wurtzite AlN [P63mc], Se on N's site, charge 0, spin 1/2, about Cs symmetry, nucleus: Al with 4 N at 1.88 to 1.92 Å, 3.27 Å from the atom with the most spin | PBEsol on HSE06 geometries | quadrupole coupling eQVzz/h of ²⁷Al -2.24 MHz | net spin on the atom (in its Voronoi cell) 0.013 electrons
sapphire (Al₂O₃), C-La pair (C_O–La_Al), charge +1, spin 1/2, about C1 symmetry, nucleus: Al with 5 O at 1.83 to 1.98 Å and 1 C at 2.26 Å, 2.26 Å from the atom with the most spin | r2SCAN on HSE06 geometries (remark: this charge is never the stable one) | quadrupole coupling eQVzz/h of ²⁷Al -2.80 MHz | net spin on the atom (in its Voronoi cell) 0.056 electrons